First-principles data

Formula & Symmetry & Method & Theoretical E$_{g}$ [eV] \\
\hline
ScCuSi & P21/m & HSE & 0.00 \\
Zr2IrGa2 & P4/mnc & r²SCAN & 0.00 \\